We ran hybrid DFT (HSE06) on Ag2CuF4 (Cmce) (+1% biaxial strain in the (001) plane, other dimensions held) and found that its theoretical energy band gap is 2.66 eV.

When Ti₂HfS₄Se₂ (Cm) (at 4 GPa) is calculated with rev-vdW-DF2, the volume is 19.1 A^3/atom.